Simulation summary

## CdZn₄Te₅ in I4̄, (100) surface plane, t_film = 19.4 Å
r²SCAN+D3(BJ)+SOC results
remark: doubtful: it includes the strain energy of another functional's geometry
γ_surf: 0.70 J/m2

## Nb₂WTiO₈ in Cmmm, (010) surface plane, t_film = 3.4 Å
r²SCAN+rVV10 results
γ_surf: 1.41 J/m2